Computed values

With HSE06, we obtain for hexagonal WSi2 (No. 180) (+1% uniaxial strain along [0001]) a calculated direct band gap of 1.148 eV and a median photon energy of the optical transitions of 3.884 eV. Calculations on NaMg2AlSeS3 (No. 8) (-2% biaxial strain in the (010) plane) with CAM-B3LYP yield a calculated direct band gap of 7.081 eV.